First-principles data

rutile germanium oxide, H interstitial defect (Hᵢ), most stable geometry for each charge state
functional: hybrid DFT (HSE06)
remark: not checked against measurements
relaxation volume of the defect with charge +1, electron chemical potential at the VBM: 3.1 Å^3
relaxation volume at charge +1, Fermi level at the bottom of the conduction band: 11.6 Å^3
rate of change of the formation energy with equibiaxial tensile strain in (001), charge +1, Fermi level at the top of the valence band: -72 meV/%
strain derivative of the defect formation energy for uniaxial stress along [100] (tensile strain positive), charge state +1, EF at the VBM, minimum over defect orientations: -59 meV/%
maximum strain derivative of the defect formation energy over orientations, uniaxial tension along [100], charge state +1, Fermi level at the VBM: 19 meV/%

α-aluminium oxide [R3̄c], Cu interstitial defect (Cuᵢ), most stable geometry for each charge state
functional: hybrid DFT (HSE06)
remark: not checked against measurements
relaxation volume of the defect with charge +2, electron chemical potential at the VBM: 12.0 Å^3
relaxation volume at charge +2, Fermi level at the bottom of the conduction band: 28.4 Å^3

CuAu-I ordered GaInAs₂, Sn on the In site (SnIn), ordered phase of the alloy, minimum-energy defect configuration at each q
functional: DFT (r2SCAN)
remark: not checked against measurements
relaxation volume of the defect with charge +1, electron chemical potential at the VBM: 3.0 Å^3
relaxation volume at charge +1, Fermi level at the bottom of the conduction band: 18.3 Å^3
rate of change of the formation energy with equibiaxial tensile strain in (001), charge +1, Fermi level at the top of the valence band: -54 meV/%
strain derivative of the defect formation energy, dE_f/dε, for uniaxial tensile stress along [100] (tetragonal cell axes), q = +1, EF at the VBM: -26 meV/%

alpha-beryllium monoxide, H interstitial defect (Hᵢ), most stable geometry for each charge state
functional: hybrid DFT (HSE06)
remark: not checked against measurements
relaxation volume of the defect with charge +1, electron chemical potential at the VBM: 4.6 Å^3
relaxation volume at charge +1, Fermi level at the bottom of the conduction band: 12.6 Å^3
rate of change of the formation energy with equibiaxial tensile strain in (001), charge +1, Fermi level at the top of the valence band: -20 meV/%
strain derivative of the defect formation energy under uniaxial tension along [100], charge state +1, Fermi level at the VBM: -8 meV/%

C54 titanium disilicide, defect pair of Ta on the Ti site and a vacant Ti site (TaTi–VTi), in the lowest-energy configuration along its migration path
functional: DFT-PBEsol
remark: a rival form or path lies close; not checked against measurements
relaxation volume: -2.3 Å^3

bixbyite indium sesquioxide [Ia3̄], Zn on the In site (ZnIn), most stable geometry for each charge state
functional: hybrid DFT (HSE06)
remark: not checked against measurements
relaxation volume of the defect with charge -1, electron chemical potential at the VBM: -3.1 Å^3
relaxation volume at charge -1, Fermi level at the bottom of the conduction band: -9.0 Å^3
rate of change of the formation energy with equibiaxial tensile strain in (001), charge -1, Fermi level at the top of the valence band: 34 meV/%
strain derivative of the defect formation energy for uniaxial stress along [110] (tensile strain positive), charge state -1, EF at the VBM, minimum over defect orientations: 8 meV/%
maximum strain derivative of the defect formation energy over orientations, uniaxial tension along [110], charge state -1, Fermi level at the VBM: 15 meV/%

monoclinic HfO2 [P21/c], interstitial H next to interstitial N, in its lowest form at each charge
functional: DFT (r2SCAN)
remark: the pair may not be bound; not checked against measurements
relaxation volume of the defect with charge +3, electron chemical potential at the VBM: 6.8 Å^3
relaxation volume at charge +3, Fermi level at the bottom of the conduction band: 9.4 Å^3

Ru [Fm-3m], Ta on Ru's site at the intrinsic stacking fault on (111)
functional: r2SCAN (VASP)
V_rel (far from the fault): 4.3 Å^3

germanium, defect pair of a substitutional N atom and an O interstitial defect (N_{Ge}–Oᵢ), most stable geometry for each charge state
functional: DD-r2SCAN
defect relaxation volume for q = 0: -5.4 Å^3
biaxial strain coefficient of the defect formation energy ((001) plane, tensile positive), lowest value over all orientations, charge state 0: 25 meV/%
(dE_f/dε_∥)_max over orientations, (001) biaxial strain, tension positive, q = 0: 48 meV/%
rate of change of the formation energy with uniaxial-stress tensile strain along [110], q = 0, lowest value over orientations: -80 meV/%
highest slope of formation energy vs. tensile strain among defect orientations, uniaxial stress along [110], charge 0: 104 meV/%

nickel monoaluminide [Pm3̄m], Ta on the Ni site (TaNi)
functional: DFT (r2SCAN)
relaxation volume V_rel calculated with a supercell of 216 lattice sites: 12.7 Å^3
minimum interatomic distance between the defect atom and Al: 2.61 angstrom
Q_Bader(Ta), defect atom: -1.58 e

aluminium nitride, defect pair of interstitial N and interstitial N (Nᵢ–Nᵢ), most stable geometry for each charge state
functional: hybrid DFT (HSE06)
remark: not checked against measurements
relaxation volume of the defect with charge +1, electron chemical potential at the VBM: 18.3 Å^3
relaxation volume at charge +1, Fermi level at the bottom of the conduction band: 25.3 Å^3
rate of change of the formation energy with equibiaxial tensile strain in (001), charge +1, Fermi level at the top of the valence band: -448 meV/%
strain derivative of the defect formation energy for uniaxial stress along [100] (tensile strain positive), charge state +1, EF at the VBM, minimum over defect orientations: -243 meV/%
maximum strain derivative of the defect formation energy over orientations, uniaxial tension along [100], charge state +1, Fermi level at the VBM: -11 meV/%

gallium monoarsenide, Li interstitial defect (Liᵢ), in the lowest-energy configuration along its migration path
functional: DFT (r2SCAN)
remark: a rival form or path lies close; this method missed its lab check
relaxation volume of the defect with charge +1, electron chemical potential at the VBM: 9.6 Å^3
relaxation volume at charge +1, Fermi level at the bottom of the conduction band: 27.3 Å^3

A-type lanthanum(III) oxide, Cr on the La site (CrLa), most stable geometry for each charge state
functional: DFT (r2SCAN)
remark: not checked against measurements
relaxation volume of the defect with charge -1, electron chemical potential at the VBM: -3.8 Å^3
relaxation volume at charge -1, Fermi level at the bottom of the conduction band: -4.1 Å^3

3C-carborundum [F4̄3m], Mg on the Si site (MgSi), most stable geometry for each charge state
functional: hybrid DFT (HSE06)
remark: not checked against measurements
relaxation volume of the defect with charge -1, electron chemical potential at the VBM: 7.8 Å^3
relaxation volume at charge -1, Fermi level at the bottom of the conduction band: 8.2 Å^3
rate of change of the formation energy with equibiaxial tensile strain in (001), charge -1, Fermi level at the top of the valence band: -150 meV/%
strain derivative of the defect formation energy for uniaxial stress along [110] (tensile strain positive), charge state -1, EF at the VBM, minimum over defect orientations: -99 meV/%
maximum strain derivative of the defect formation energy over orientations, uniaxial tension along [110], charge state -1, Fermi level at the VBM: -59 meV/%

dizirconium silicide [I4/mcm], C interstitial defect (Cᵢ)
functional: DFT (r2SCAN)
relaxation volume V_rel calculated with a supercell of 192 lattice sites: 10.6 Å^3
minimum interatomic distance between the defect atom and Zr: 2.11 angstrom

molybdenum [Im3̄m], substitutional Sc atom (ScMo)
functional: DFT (r2SCAN)
relaxation volume V_rel calculated with a supercell of 216 lattice sites: 3.0 Å^3
minimum interatomic distance between the defect atom and Mo: 2.78 angstrom
Q_Bader(Sc), defect atom: 1.36 e

indium gallium zinc oxide [P2/m], Hf on the Ga site (HfGa), cation-ordered cell, minimum-energy defect configuration for every charge state
functional: DFT (r2SCAN)
remark: not checked against measurements
relaxation volume of the defect with charge +1, electron chemical potential at the VBM: 11.1 Å^3
relaxation volume at charge +1, Fermi level at the bottom of the conduction band: 14.2 Å^3
rate of change of the formation energy with equibiaxial tensile strain in (001), charge +1, Fermi level at the top of the valence band: 36 meV/%
strain derivative of the defect formation energy under uniaxial tension along [100], charge state +1, Fermi level at the VBM: 13 meV/%

alpha-quartz silicon(IV) oxide, N interstitial defect (Nᵢ), most stable geometry for each charge state
functional: DD-r2SCAN
remark: not checked against measurements
relaxation volume of the defect with charge +1, electron chemical potential at the VBM: 8.5 Å^3
relaxation volume at charge +1, Fermi level at the bottom of the conduction band: 29.1 Å^3
rate of change of the formation energy with equibiaxial tensile strain in (001), charge +1, Fermi level at the top of the valence band: -30 meV/%
strain derivative of the defect formation energy for uniaxial stress along [100] (tensile strain positive), charge state +1, EF at the VBM, minimum over defect orientations: -25 meV/%
maximum strain derivative of the defect formation energy over orientations, uniaxial tension along [100], charge state +1, Fermi level at the VBM: 0 meV/%

cobalt monosilicide [P2₁3], Ge on the Co site (GeCo)
functional: DFT (r2SCAN)
relaxation volume V_rel calculated with a supercell of 216 lattice sites: 8.2 Å^3
minimum interatomic distance between the defect atom and Si: 2.48 angstrom
off-center displacement of the Ge defect atom: 0.08 angstrom
Q_Bader(Ge), defect atom: 0.02 e

CsCl-type ruthenium monoaluminide, Mn on the Al site (MnAl)
functional: DFT-PBEsol
remark: not checked against measurements
relaxation volume: -1.2 Å^3
local moment of the impurity atom: 2.4 Bohr magnetons
defect-induced magnetic moment change ΔM: 2.3 Bohr magnetons
rate of change of formation energy with (001) in-plane biaxial tensile strain: 18 meV/%
strain derivative of the defect formation energy under uniaxial tension along [100]: 6 meV/%

beta-trisilicon tetranitride [P6₃/m], Mn on the Si site (MnSi), most stable geometry for each charge state
functional: DD-r2SCAN
remark: not checked against measurements
relaxation volume of the defect with charge -1, electron chemical potential at the VBM: 7.8 Å^3
relaxation volume at charge -1, Fermi level at the bottom of the conduction band: 5.5 Å^3

titanium monosilicide [Pnma], hydrogen trapped by the silicon vacancy, nearest neighbors of H: 3 Ti
functional: DFT (r2SCAN)
remark: rough, from a coarse k-mesh
relaxation volume: -3.4 Å^3

elemental silicon, Ag interstitial defect (Agᵢ), most stable geometry for each charge state
functional: DFT (r2SCAN)
relaxation volume of the defect with charge +1, electron chemical potential at the VBM: 14.2 Å^3
relaxation volume at charge +1, Fermi level at the bottom of the conduction band: 11.4 Å^3
rate of change of the formation energy with equibiaxial tensile strain in (001), charge +1, Fermi level at the top of the valence band: -109 meV/%
strain derivative of the defect formation energy under uniaxial tension along [110], charge state +1, Fermi level at the VBM: -51 meV/%

zirconium monosilicide [Cmcm], vacant Si site (VSi)
functional: DFT (r2SCAN)
relaxation volume V_rel calculated with a supercell of 192 lattice sites: -2.6 Å^3
vacancy-to-nearest-Si distance: 2.31 angstrom

monoclinic gallia, defect pair of N on the O site and Ti on the Ga site (NO–TiGa), most stable geometry for each charge state
functional: DFT (r2SCAN)
remark: the pair may not be bound; not checked against measurements
relaxation volume of the defect with charge +1, electron chemical potential at the VBM: 3.5 Å^3
relaxation volume at charge +1, Fermi level at the bottom of the conduction band: 10.7 Å^3

CuAl2 [I4/mcm], I migration by the interstitial mechanism, on the way I takes a site of Al and pushes that atom out, at the highest saddle for diffusion along [001], I next to 7 Al and 4 Cu, host Al displaced off the lattice sites
functional: DFT (r2SCAN)
remark: rough, from a coarse k-mesh
relaxation volume: 48.8 Å^3

rutile SnO2 [P42/mnm], Si on Sn's site, in its lowest form at each charge
functional: DD-r2SCAN
remark: not checked against measurements
defect relaxation volume for q = 0: -13.6 Å^3
strain derivative of the formation energy in charge state 0 under tensile biaxial strain in the (001) plane: 181 meV/%
formation energy change per unit tensile strain under [100] uniaxial stress, defect charge 0: 36 meV/%

elemental tantalum [Im3̄m], substitutional Ti atom (TiTa)
functional: RPBE
remark: the same calculation in PBEsol missed its lab check
relaxation volume: -1.0 Å^3
rate of change of formation energy with (110) in-plane biaxial tensile strain: 12 meV/%
strain derivative of the defect formation energy under uniaxial tension along [100]: 3 meV/%

columbium, substitutional Ru atom (RuNb)
functional: DFT (r2SCAN)
remark: the same calculation in PBEsol missed its lab check
relaxation volume: -5.7 Å^3
rate of change of formation energy with (110) in-plane biaxial tensile strain: 29 meV/%
strain derivative of the defect formation energy under uniaxial tension along [100]: 19 meV/%

wurtzite GaN [P63mc], N on Ga's site, in its lowest form at each charge
functional: DD-r2SCAN
remark: not checked against measurements
defect relaxation volume for q = 0: -6.0 Å^3
strain derivative of the formation energy in charge state 0 under tensile biaxial strain in the (001) plane: 346 meV/%
formation energy change per unit tensile strain under [100] uniaxial stress, defect charge 0: 117 meV/%

wolfram, He interstitial defect (Heᵢ), in the lowest-energy configuration along its migration path
functional: DFT (r2SCAN)
remark: the same calculation in PBEsol missed its lab check
relaxation volume: 5.4 Å^3

magnesium monoxide, Sn on the Mg site (SnMg), most stable geometry for each charge state
functional: DD-r2SCAN
remark: not checked against measurements
relaxation volume of the defect with charge +2, electron chemical potential at the VBM: 7.9 Å^3
relaxation volume at charge +2, Fermi level at the bottom of the conduction band: 28.6 Å^3
rate of change of the formation energy with equibiaxial tensile strain in (001), charge +2, Fermi level at the top of the valence band: -125 meV/%
strain derivative of the defect formation energy under uniaxial tension along [110], charge state +2, Fermi level at the VBM: -58 meV/%